| Compound | Space group | Theory | Remark | Mixing energy relative to MoS2 and NbS2 in the R3m structure [meV per atom] |
|---|---|---|---|---|
| monoclinic niobium molybdenum sulfide NbMoS4 | Pm | LDA | doubtful: it includes the strain energy of another functional's geometry | 3.417 |